Calculated properties

When the (100) LaCo2Ga5 surface [#71] (7.9 Å film) is calculated with HSE06, the electronic DOS in a window of about ±0.2 eV centered on the Fermi energy is 0.539 states/eV per atom.
When Se substituting for Si (SeSi) in ZnSiO3 [#72] (1 in 8) is calculated with HSE06, the calculated widest gap in the density of states around EF is 4.952 eV and the calculated occupied-unoccupied gap is 4.952 eV.
When the (10-10) Sc2GeS surface [#166] (4.3 Å film) is calculated with PET-OMat-S (machine-learned potential), the E_surf is 1.0 J m-2.
We ran PBEsol on Zr substituting for Hf in Hf2Ta2V3C7 [R-3m] (25% Zr) and found that its electronic DOS in a window of about ±0.4 eV centered on the Fermi energy is 0.426 states/eV per atom.
When Sc3Ti5N8 [#166] is calculated with PBEsol, the ΔEf is -2.0 eV atom⁻¹.
When Cd2Ir2AlSn3 [#8] is calculated with r2SCAN, the electronic DOS in a window of about ±0.4 eV centered on the Fermi energy is 0.306 states/eV per atom and the ΔE_mix vs. Cmcm CdIrSn2 and Cmcm CdIrAl2 is -4.049 meV/atom.
We ran PBEsol+DMFT on gamma-Ti3O5 and found that its largest lasting magnetic moment of any d shell in the paramagnetic regime is 0.399 μ_B and its instantaneous d-shell moment (maximum over sites) is 1.325 μ_B.
We ran r2SCAN on the (11-20) surface of YScPd2Ga2 [P-3m1] (8.8 Å film) and found that its electron work function is 4.1 eV.
We ran HSE06 on a neutral interstitial O atom (O_{i}) in Ti3Mo4RuN8 [#8] (32-atom cell, from the pure elements) (remark: doubtful: it includes the strain energy of another functional's geometry) and found that its defect formation enthalpy ΔHf is 1.8 eV.
When Mg2Ru2P [#127] is calculated with PET-OMAD-S (machine-learned potential), the atomic volume is 16 Å³/atom.
We ran MACE-MPA-0 (machine-learned potential) on the (001) surface of YRuO3 [Pnma] (5.1 Å film) and found that its E_surf is 1.3 J m-2.
We ran WC on the (001) FeCo2 surface [#12] (7.9 Å film) and found that its electronic DOS in a window of about ±0.2 eV centered on the Fermi energy is 1.077 states/eV per atom, its spin polarisation in the vicinity of the Fermi level is -64.62 % and its maximum local spin moment is 2.540 μ_B.
We ran PBEsol+DMFT on vanadium substituting for Ge in GeS2 [#137] (1 in 8) and found that its largest lasting magnetic moment of any d shell in the paramagnetic regime is 1.037 μ_B and its instantaneous d-shell moment (maximum over sites) is 1.856 μ_B.
We ran PBEsol on a neutral Ba interstitial in Ba2SrB2O6 [C2/m] (33-atom cell, from the pure elements) and found that its defect formation enthalpy ΔHf is 4.4 eV.
We ran PBEsol on the (11-20) KClF2 surface [#166] (10.8 Å film) and found that its E_vac − E_VBM is 6.3 eV.
We ran optB88-vdW on MnPt3O8 [R-3m] (remark: not the ground state; doubtful: it includes the strain energy of another functional's geometry) and found that its ΔEf is -1.0 eV atom⁻¹.
We ran PBEsol on Ga2Al3N4P [R3m] (remark: doubtful: it relaxed to a cell whose proportions differ from the given one's by over 8%) and found that its electronic DOS in a window of about ±0.4 eV centered on the Fermi energy is 0.095 states/eV per atom.
When BaSr2Pb2Nb4O15 [#156] is calculated with HSE06, the density is 6.811 g/cm3, the mean nearest-neighbour distance is 2.048 Å, the cell length a is 5.695 Å, the unit cell dimension c is 11.62 Å, the mean nearest-neighbour (NN) distance of barium for a coordination number of 12 is 2.911 Å and the mean nearest-neighbour (NN) distance of strontium for a coordination number of 12 is 2.826 Å.
We ran r²SCAN+SOC on a neutral In vacancy in Sc4Ir2In [R-3m] (49-atom cell) and found that its electronic DOS in a window of about ±0.4 eV centered on the Fermi energy is 0.595 states/eV per atom.
When Y2NiP [#38] is calculated with WC (remark: doubtful: it includes the strain energy of another functional's geometry), the ΔEf is -1.0 eV atom⁻¹.
When Te substituting for Bi (TeBi) in Bi2Se3O10 [#15] (1 in 4) is calculated with optB86b-vdW (remark: doubtful), the calculated widest gap in the density of states around EF is 1.626 eV.
We ran r2SCAN on Pd6Cu6InSn2 [#12] and found that its ΔEf is -0.2 eV atom⁻¹.
When a neutral Ge-site vacancy (VGe) (site 9 of 14) in SnGe14Si [#160] (48-atom cell) is calculated with r2SCAN (remark: doubtful), the M_tot per cell is 0.000 μ_B.
When Hf3Ir5 [#55] is calculated with r2SCAN, the atomic volume is 16 Å³/atom.
When a neutral Li-site vacancy (VLi) in LiTiIrSi [#216] (64-atom cell) is calculated with PBEsol, the calculated widest gap in the density of states around EF is 0.919 eV and the calculated occupied-unoccupied gap is 0.000 eV.
We ran HSEsol on the (110) Sc3Zr surface [#123] (9.0 Å film) and found that its electronic DOS in a window of about ±0.2 eV centered on the Fermi energy is 1.240 states/eV per atom.
We ran r²SCAN+SOC on the (100) Au3In5Sn surface [#44] (9.2 Å film) (remark: doubtful) and found that its electronic DOS in a window of about ±0.2 eV centered on the Fermi energy is 0.405 states/eV per atom.
We ran revTPSS on BiSbGe2O7 [#5] and found that its reciprocal of the direction-averaged inverse hole effective mass is 1.468 m_e.
We ran SCAN+rVV10 on a thin (101)-oriented layer of Ti3Mo2Zn (about 9 Å thick ({310} on the underlying cubic axes)) and found that its electronic DOS in a window of about ±0.2 eV centered on the Fermi energy is 1.040 states/eV per atom.
When a neutral S-site vacancy (VS) in CsCu3S2 [#164] (36-atom cell) is calculated with r2SCAN, the calculated widest gap in the density of states around EF is 1.826 eV and the calculated occupied-unoccupied gap is 1.826 eV.
We ran r2SCAN on Fe substituting for vanadium (Fe_{V}) in HfTi3VN5 [#160] (1 in 4) and found that its spin polarisation in the vicinity of the Fermi level is 8.41 %.
When the (10-10) HfRhGe surface [#189] (5.7 Å film) is calculated with r2SCAN, the E_surf is 2.4 J m-2.